crystal  symmetry  theory  optical dielectric constant ε_∞ calculated with HSE06
Ni5ZrO4(BO3)2  Pnma, orthorhombic  HSE06, on the structure from r2SCAN+U  3.98